DFT results

| compound | space group | case | theory | remark | result | lab value |
|---|---|---|---|---|---|---|
| hexagonal Zr₂Se₃Te | P6̄m2, hexagonal | - | HSE06+D3(BJ) | - | theoretical band gap 0.00 eV | - |
| trigonal Cd₄Hg₂S₅Se | P3m1, trigonal | - | PET-OMat-S (machine-learned potential) | - | bulk modulus 50 GPa | - |
| ScAuPd | P4/mmm | - | PET-OMAD-S (machine-learned potential) | without LO-TO splitting | top optical phonon 235 cm⁻¹ | - |
| δ-Pd₂Al₃ | - | +2% uniaxial deformation along [11̄00], cell otherwise fixed | DFT (PBEsol) | - | theoretical band gap 0.00 eV | - |
| monoclinic Ta₄RuCo₇ | P2/m, monoclinic | ε_biax = -1.2% in the (001) plane | DFT (PBEsol) | - | net moment 0.13 μB per atom | - |
| monoclinic Ti₆P₂O | C2/m, monoclinic | - | PBEsol+DMFT | - | largest lasting moment of a d shell in the paramagnet 0.166 μB; largest instantaneous moment of a d shell 1.656 μB; mass enhancement of the quasiparticles 1.232 | - |
| Al4As3N | Pm-3m | - | DFT (PBEsol) | - | density of states within about 0.2 eV of the Fermi level 0.413 states/eV per atom | - |
| trigonal Sr₂MgTe₃ | P3̄m1, trigonal | P3m1 ordering, 17% unlike pairs | SevenNet-0 (machine-learned potential) | - | volume 34.1 Å³ per atom | - |
| tetragonal HfZrAg | I4mm, tetragonal | - | MACE-MPA-0 (machine-learned potential) | - | elastic constant C44 64.93 GPa; Poisson's ratio (Hill average) 0.329; longitudinal speed of sound in a polycrystal 4.015 km/s; transverse speed of sound in a polycrystal 2.025 km/s; elastic Debye temperature 244.8 K | - |
| tetragonal Ac₂HfN₂Se₂ | I4/mmm, tetragonal | - | mBEEF | - | energy of formation -1.96 eV per atom | - |
| C2H12Ga2N2 | P21/c | +1.5% shear strain between [001] and [010] | r2SCAN+D3(BJ) | doubtful | hole mass (harmonic mean over directions) 3.576 m_e | - |
| monoclinic Cr₃Mg₄Al₄ | Cm, monoclinic | at the lattice parameters of Cr₃Al₄In₄ | r2SCAN meta-GGA | - | theoretical band gap 0.00 eV | - |
| Hg6TeS5 | P31m | - | DFT-LDA | - | lowest optical phonon at the zone centre (negative if imaginary) 20.48 cm⁻¹ | - |
| tetragonal Nd₂FeCoO₆ | P4/mmm, tetragonal | external pressure of 5 GPa | DFT (PBEsol) | - | net moment 0.99 μB per atom | - |
| monoclinic Ti₆C₅O | C2/m, monoclinic | - | DFT (PBEsol) | - | volume 9.8 Å³ per atom | - |
| Nb3Te | Pm-3n | - | AM05 | - | theoretical band gap 0.00 eV | band gap 0 eV (A15, a metal, no gap) |
| tetragonal Mn₂Ga₅ | P4/mbm, tetragonal | ε_biax = -4.5% in the (001) plane | r2SCAN meta-GGA | - | strain normal to the (001) plane 2.152 % | - |
| trigonal ZnHgSSe | P3m1, trigonal | ε_biax = -3% in the (101̄0) plane | evGW0@r2SCAN | - | theoretical band gap 1.20 eV | - |
| tetragonal CaCuTe₂ | P4/mmm, tetragonal | - | DFT (PBEsol) | - | volume 26.1 Å³ per atom | - |
| cubic RuSe₂ | - | - | r2SCAN+D3(BJ) | - | shear modulus (Hill average) 106.5 GPa; Young's modulus (Hill average) 260.4 GPa; elastic constant C11 348.0 GPa; elastic constant C12 60.02 GPa; elastic constant C44 86.93 GPa | - |
| rhombohedral IrCu₅ | R32, rhombohedral | ε_biax = -2.25% in the (101̄0) plane | DFT (PBEsol) | - | volume 11.7 Å³ per atom | - |
| orthorhombic ScTa₅ | Cmmm, orthorhombic | external pressure of 1 GPa | r2SCAN+SOC | - | density of states within about 0.2 eV of the Fermi level 1.245 states/eV per atom; enthalpy relative to the Cm structure -79.77 meV/atom | - |
| orthorhombic HfMo₅ | Cmmm, orthorhombic | at the lattice parameters of TiMo₅ | SevenNet-l3i5 (machine-learned potential) | - | shear modulus (Hill average) 36.52 GPa; Young's modulus (Hill average) 105.1 GPa; Poisson's ratio (Hill average) 0.439; longitudinal speed of sound in a polycrystal 5.407 km/s; transverse speed of sound in a polycrystal 1.783 km/s; elastic Debye temperature 240.4 K | - |
| trigonal CdZrF₆ | P3̄1c, trigonal | (0001)-plane biaxial strain: -1.5%, cell clamped out of plane | CAM-B3LYP | - | theoretical smallest direct gap 11.36 eV | - |